[PET-MAD-S 1.6 (machine-learned potential)] Sc2BiS (R-3m), Se on the S site (Se_S), 1-in-7 replacement: substitutional energy = 0.53 eV
[GGA-PBEsol] Mg3Au4Sn (Im-3m), Ga on the Sn site (Ga_Sn), 1-in-4 replacement: substitutional energy = -0.41 eV
[HSE] MgPd7Sb2As2 (C2/m), P on the As site (P_As), 1-in-8 replacement: substitutional energy = -0.18 eV
[r2SCAN+rVV10] Cd6S5Se (P1), Cl on the S site (Cl_S) (site 2 of 3), 1-in-15 replacement (remark: doubtful): substitutional energy = 0.70 eV
[MACE-MPA-0+D3(BJ) (machine-learned potential)] KNaLi2S2 (P4mm), Ba on the K site (Ba_K), 1-in-4 replacement: substitutional energy = -0.61 eV
[GGA-PBEsol] Li2TaBiO6 (R3), W on the Ta site (W_Ta), 1-in-4 replacement: substitutional energy = 1.78 eV
[r2SCAN+D3(BJ)+SOC] Pd2Ge (P31m), Pt on the Ge site (Pt_Ge) (site 2 of 2), 1-in-9 replacement (remark: doubtful: it includes the strain energy of another functional's geometry): substitutional energy = 1.99 eV
[MACE-MPA-0 (machine-learned potential)] Pd7InSb2As2 (C2/m), P on the As site (P_As), 1-in-8 replacement: substitutional energy = -0.30 eV
[MACE-MPA-0 (machine-learned potential)] BaMgAgGe2 (I-4m2), Zn on the Ge site (Zn_Ge), 1-in-18 replacement: substitutional energy = 0.61 eV
[r2SCAN+SOC] BaAu2GaGe (Cmme), Cu on the Ga site (Cu_Ga), 1-in-6 replacement (remark: doubtful: it includes the strain energy of another functional's geometry): substitutional energy = 0.91 eV
[DFT-LDA] CdHgS2 (I-42d), In on the Cd site (In_Cd), 1-in-8 replacement (remark: doubtful: it includes the strain energy of another functional's geometry): substitutional energy = 0.33 eV
[r²SCAN] MnFe2Ge3 (Cmmm), Al on the Ge site (Al_Ge) (site 2 of 2), 1-in-18 replacement: substitutional energy = -0.56 eV
[r²SCAN] KNaPtTe2 (Cmc21), Sb substituting for Te (7-fold site), 1 in 12: substitutional energy = 1.25 eV
[HSE] EuIrAl4Si2 (P4/mmm), Sr on the Eu site (Sr_Eu), 1-in-4 replacement: substitutional energy = 0.33 eV
[GGA-PBEsol] BeHg3Te4 (Amm2), Ag on the Hg site (Ag_Hg) (site 2 of 2), 1-in-12 replacement: substitutional energy = 0.41 eV
[DFT-LDA] Zr6IrSn2 (P-62m), Pb substituting for Sn, 1 in 6 (remark: doubtful: it includes the strain energy of another functional's geometry): substitutional energy = 0.73 eV
[rev-vdW-DF2] Sc2C (discandium carbide) (P-3m1), Pb on the Sc site (Pb_Sc), 1-in-18 replacement (remark: doubtful: it includes the strain energy of another functional's geometry): substitutional energy = 1.76 eV
[PET-OMat-S (machine-learned potential)] W3MoGe2Si6 (C2/m), As substituting for Si (next to 3 Mo, 5 Si and 2 W), 1 in 18: substitutional energy = 1.02 eV
[r2SCAN+rVV10] rutile-like cobalt dicyanamide, Se on the N site (Se_N) (next to 1 C), 1-in-24 replacement (remark: doubtful: it includes the strain energy of another functional's geometry): substitutional energy = 2.29 eV
[PET-OMat-S (machine-learned potential)] Nb2AlC MAX phase (P63/mmc), Be on the Al site (Be_Al), 1-in-8 replacement: substitutional energy = 1.27 eV
[GGA-PBEsol] FeCo2 (P-3m1), Ru on the Fe site (Ru_Fe), 1-in-12 replacement: substitutional energy = 0.82 eV
[MS-B86bl] SrMgPdAg (R3m), Pt on the Pd site (Pt_Pd), 1-in-8 replacement (remark: doubtful: it includes the strain energy of another functional's geometry): substitutional energy = -0.30 eV
[r²SCAN] TiTaGe (P31m), Nb substituting for Ti, 1 in 9: substitutional energy = 0.85 eV
[HSE06+D3(BJ)] USeO5 (P21/m), P on the O site (P_O) (site 1 of 3), 1-in-20 replacement (remark: doubtful: it includes the strain energy of another functional's geometry): substitutional energy = 5.26 eV
[HSE] SrCu7O12 (Im-3), N on the O site (N_O), 1-in-24 replacement (remark: doubtful: the cells may differ in a second way, such as a distortion that only some of them made, so their differences needn't come from the stated change): substitutional energy = 3.04 eV
[HSE] Sc3Ru2Ni (P4/mmm), Mn substituting for Ni, 1 in 4 (remark: doubtful: it includes the strain energy of another functional's geometry): substitutional energy = 1.03 eV
[HSE] Sr2Ni3AuSb4 (C222), As on the Sb site (As_Sb) (site 1 of 3), 1-in-12 replacement: substitutional energy = -0.11 eV
[optPBE-vdW] Mn4RuCo3 (Pmmm), Zn on the Co site (Zn_Co) (site 1 of 2), 1-in-12 replacement (remark: doubtful: it includes the strain energy of another functional's geometry): substitutional energy = 0.46 eV
[GGA-PBEsol] YAP (yttrium orthoaluminate), La on the Y site (La_Y), 1-in-8 replacement: substitutional energy = 0.54 eV
[GGA-PBEsol] KMo2O2Cl7 (C2/c), F on the Cl site (F_Cl) (site 4 of 4), 1-in-14 replacement: substitutional energy = -1.78 eV
[HSE] BaCu2O2 (I41/amd), Re on the Cu site (Re_Cu), 1-in-12 replacement (remark: doubtful: the cell isn't fully relaxed): substitutional energy = 3.09 eV
[r²SCAN] inverse Heusler Mn2CoGe (F-43m), Pt substituting for Co, 1 in 8 (remark: doubtful): substitutional energy = -1.66 eV